Simulation summary

[DFT-r2SCAN] intermetallic MgMnNi2 (Fm-3m): net magnetic moment μ = 1.25 μB/atom
[r²SCAN+rVV10] HfZrSnO6 (P42nm): net magnetic moment μ = 0.00 μB/atom